PBEsol predicts that the (100) surface plane of CaNbO$_3$ [Pnma, orthorhombic] has a surface energy per unit area of 1.29 J m-2.